When Y2IrSi [#38] is calculated with DFT (PBEsol), the ν (Hill average) is 0.353, the polycrystalline P-wave velocity is 4.339 km/s, the S-wave velocity of the polycrystalline material is 2.069 km/s and the elastic Debye temperature θD is 250.0 K.

When CdY3N [#221] is calculated with HSEsol, the ν (Hill average) is 0.194, the polycrystalline P-wave velocity is 5.586 km/s, the S-wave velocity of the polycrystalline material is 3.443 km/s and the elastic Debye temperature θD is 404.4 K.